First-principles data

Formula & Space group & Theory & Bulk modulus [GPa] \\
\hline
Y$_{2}$PdAuAl$_{4}$ & Amm2, #38 & DFT (PBEsol) & 104 \\
Mg3CdHgSeTe4 & P1 & PET-OMat-S+D3(BJ) (machine-learned potential) & 41 \\
Hf3Pd2NiGaAl2 & Amm2 & DFT (PBEsol) & 157 \\
MnPt$_{6}$Ni$_{5}$ & P2/m, #10 & DFT (PBEsol) & 228 \\
Co$_{2}$Pt$_{2}$Cu$_{3}$ & C2/m, #12 & DFT (PBEsol) & 207 \\
YIr$_{3}$AlB & P6$_{3}$/mmc, #194 & PET-OMat-S (machine-learned potential) & 198 \\
Ba$_{2}$Sr$_{4}$N$_{3}$H$_{3}$ & C2/m, #12 & hybrid DFT (HSE06) & 38 \\
CrFe2Rh3 & Cmmm & PET-OMat-S (machine-learned potential) & 130 \\
Pt$_{4}$Ni$_{3}$Pd$_{3}$Cu$_{2}$ & I4/mmm, #139 & DFT (PBEsol) & 223 \\
Ta$_{3}$W$_{2}$C$_{5}$ & Immm, #71 & DFT (PBEsol) & 363 \\
Mo$_{2}$WMn$_{6}$Si$_{3}$ & C2/m, #12 & hybrid DFT (HSE06) & 290 \\
cubic antiperovskite Na$_{3}$SeH & - & DFT (PBEsol) & 28 \\
Mg$_{5}$Rh$_{4}$Pd & P4/mmm, #123 & DFT (PBEsol) & 124 \\
La3Pt2CuIn3 & P-62m & SevenNet-l3i5 (machine-learned potential) & 78 \\
Mg$_{2}$Zr$_{2}$Zn & I4/mmm, #139 & MACE-MPA-0 (machine-learned potential) & 60 \\
Hf5NbN6 & R32 & hybrid DFT (HSE06) & 289 \\